Simulation summary

r²SCAN gives rhombohedral Y2SiSe (space group R-3m, rhombohedral) a ρλ perpendicular to the c-axis of 55.63 10⁻¹⁶ Ω m² and a ρ × λ parallel to the c axis of 72.88 10⁻¹⁶ Ω m².

PBEsol gives hexagonal BaGaGe (space group P-6m2, hexagonal) (lattice fixed to that of BaAuGe) a ρλ perpendicular to the c-axis of 14.07 10⁻¹⁶ Ω m² and a ρ × λ parallel to the c axis of 42.10 10⁻¹⁶ Ω m².

PBEsol gives trigonal Ca3Cu2 (space group P-3m1, trigonal) a ρλ perpendicular to the c-axis of 15.66 10⁻¹⁶ Ω m², a ρ × λ parallel to the c axis of 12.49 10⁻¹⁶ Ω m², a Poisson's ratio (Hill) of 0.333, a polycrystalline longitudinal sound velocity of 3.871 km/s, a polycrystalline transverse sound velocity of 1.936 km/s and an elastic-constant Debye temperature T_D of 219.0 K.

r²SCAN gives tetragonal TiPt3 (space group I4/mmm, tetragonal) (lattice fixed to that of TiAl3) a ρλ perpendicular to the c-axis of 13.38 10⁻¹⁶ Ω m² and a ρ × λ parallel to the c axis of 13.70 10⁻¹⁶ Ω m².

PBEsol predicts that hexagonal LaAg5 (space group P6/mmm, hexagonal) has a ρλ perpendicular to the c-axis of 22.97 10⁻¹⁶ Ω m², a ρ × λ parallel to the c axis of 8.221 10⁻¹⁶ Ω m², a Poisson's ratio (Hill) of 0.349, a polycrystalline longitudinal sound velocity of 3.831 km/s, a polycrystalline transverse sound velocity of 1.845 km/s and an elastic-constant Debye temperature T_D of 225.8 K.

PBEsol gives tetragonal SrPt2GaAl (space group I-4m2, tetragonal) a ρλ perpendicular to the c-axis of 9.043 10⁻¹⁶ Ω m², a ρ × λ parallel to the c axis of 19.71 10⁻¹⁶ Ω m², a Poisson's ratio (Hill) of 0.379, a polycrystalline longitudinal sound velocity of 3.784 km/s, a polycrystalline transverse sound velocity of 1.670 km/s and an elastic-constant Debye temperature T_D of 208.2 K.

PBEsol predicts that YAu3P (space group I4mm) has a ρλ perpendicular to the c-axis of 20.87 10⁻¹⁶ Ω m², a ρ × λ parallel to the c axis of 15.71 10⁻¹⁶ Ω m², a Poisson's ratio (Hill) of 0.425, a polycrystalline longitudinal sound velocity of 3.539 km/s, a polycrystalline transverse sound velocity of 1.278 km/s and an elastic-constant Debye temperature T_D of 162.0 K.

r²SCAN predicts that tetragonal NbZnIn2 (space group P4/mmm, tetragonal) has a ρλ perpendicular to the c-axis of 13.60 10⁻¹⁶ Ω m² and a ρ × λ parallel to the c axis of 12.97 10⁻¹⁶ Ω m².

PBEsol gives Zr5Ag (space group P4/mmm) a ρλ perpendicular to the c-axis of 10.71 10⁻¹⁶ Ω m², a ρ × λ parallel to the c axis of 17.27 10⁻¹⁶ Ω m², a Poisson's ratio (Hill) of 0.333, a polycrystalline longitudinal sound velocity of 4.569 km/s, a polycrystalline transverse sound velocity of 2.288 km/s and an elastic-constant Debye temperature T_D of 275.7 K.

TM gives tetragonal MgScTa (space group I4mm, tetragonal) a ρλ perpendicular to the c-axis of 18.19 10⁻¹⁶ Ω m² and a ρ × λ parallel to the c axis of 78.22 10⁻¹⁶ Ω m².

PBEsol gives MgYZnGe2 (space group P3m1) a ρλ perpendicular to the c-axis of 15.14 10⁻¹⁶ Ω m², a ρ × λ parallel to the c axis of 14.82 10⁻¹⁶ Ω m², a Poisson's ratio (Hill) of 0.306, a polycrystalline longitudinal sound velocity of 4.608 km/s, a polycrystalline transverse sound velocity of 2.434 km/s and an elastic-constant Debye temperature T_D of 293.8 K.

r²SCAN predicts that ScIn3 (space group I4/mmm) (on the lattice of YIn3) has a ρλ perpendicular to the c-axis of 12.05 10⁻¹⁶ Ω m² and a ρ × λ parallel to the c axis of 10.00 10⁻¹⁶ Ω m².